gaseous ScCl3 (name: scandium trichloride) was studied in ωB97M-V//ωB97X-D3(BJ), where its Sc 3d contribution to the orbital occupied by the extra electron at the optimized anion geometry equals 58 %, its Sc 4s contribution to the orbital occupied by the extra electron at the optimized anion geometry equals 24 %, its fraction of the relaxed anion's excess-electron orbital outside the occupied free-atom shells equals 17 % and its root-mean-square (RMS) radius of the orbital occupied by the extra electron in the geometry-optimized anion equals 1.5 Å.

gaseous Sc(MeCp)3 (name: tris(methylcyclopentadienyl)scandium) was studied in ωB97M-V//ωB97X-D3(BJ), where its Sc 3d contribution to the orbital occupied by the extra electron at the optimized anion geometry equals 65 %, its Sc 4s contribution to the orbital occupied by the extra electron at the optimized anion geometry equals 10 %, its C 2p contribution to the orbital occupied by the extra electron at the optimized anion geometry equals 10 %, its fraction of the relaxed anion's excess-electron orbital outside the occupied free-atom shells equals 14 % and its root-mean-square (RMS) radius of the orbital occupied by the extra electron in the geometry-optimized anion equals 1.7 Å.